{"compound": "a-InGaZnO₄ (cooling rate 3 K/ps)", "system": "O atom (bonded to 1 In and 2 Ga; 2.77 Å from the defect) at interstitial H (charge -1; as a hydroxyl; nearest metals Ga at 2.4 Å, In at 2.7 Å, Ga at 2.7 Å, In at 2.9 Å and Ga at 3.2 Å)", "method": "r2SCAN", "remark": "such values missed their lab check; a learned potential made the glass; it may ionize in a larger cell; metals trap two of the electrons, and in HSE06 such forms are almost never as stable as charge +1", "¹⁷O QCC (C_Q) [MHz]": 6.00, "EFG asymmetry parameter η": 0.12}
{"compound": "a-In–Ga–Zn–O with cation ratio In:Ga:Zn = 1:1:4", "system": "O atom (bonded to 3 Zn; 2.98 Å from the defect) at an O vacancy holding one H (charge -1; as H on metal; the missing O was bonded to 4 Zn; nearest metals Zn at 1.1 Å, Zn at 1.6 Å, Zn at 2.2 Å, Zn at 3.2 Å and Zn at 3.3 Å)", "method": "LAK on r2SCAN geometries", "remark": "such values missed their lab check; a learned potential made the glass; metals trap two of the electrons, and in HSE06 such forms are almost never as stable as charge +1; includes a lasting rearrangement of the glass", "¹⁷O QCC (C_Q) [MHz]": 4.03}
{"compound": "amorphous In-Ga-Zn oxide (In:Ga:Zn = 2:3:1)", "system": "O atom (bonded to 1 In and 3 Ga; 2.63 Å from the defect) at interstitial H (charge -1; as a hydroxyl; nearest metals Ga at 2.5 Å, In at 2.5 Å, Ga at 2.6 Å, Ga at 3.0 Å and Ga at 3.0 Å)", "method": "HSE06 on r2SCAN geometries", "remark": "such values missed their lab check; a learned potential made the glass; it may ionize in a larger cell; metals trap two of the electrons, and in HSE06 such forms are almost never as stable as charge +1", "¹⁷O QCC (C_Q) [MHz]": 3.60}
{"compound": "amorphous In-Ga-Zn oxide (In:Ga:Zn = 2:1:1)", "system": "O atom (bonded to 2 In and 1 Ga; 3.05 Å from the defect) at an O vacancy holding one H (charge +1; as H on metal; the missing O was bonded to 1 In, 1 Ga and 1 Zn; nearest metals Ga at 1.7 Å, Zn at 2.1 Å, In at 2.1 Å, In at 3.6 Å and In at 3.8 Å)", "method": "HSE06 on r2SCAN geometries", "remark": "such values missed their lab check; a learned potential made the glass", "¹⁷O QCC (C_Q) [MHz]": 5.58}